First-principles data

| Formula | System | Theory | Remark | Result |
|---|---|---|---|---|
| SiMe4 adsorbed on bare Ge(100), with buckled dimers (p(2×2)) | coverage 0.78 per nm², intact | r2SCAN+rVV10 | this method missed its lab check | adsorption energy, negative when adsorption is favourable -0.47 eV |
| COH adsorbed on the (010) surface of ScSi with mixed Sc/Si termination (lattice parameters c < a < b) | - | optB88-vdW//rev-vdW-DF2 | the same calculation in rev-vdW-DF2 missed its lab check; the program warned about an electronic state; some starts fell apart, so it may be short-lived | formation energy w.r.t. CH4(g) + H2O(g) + H2(g) 1.99 eV |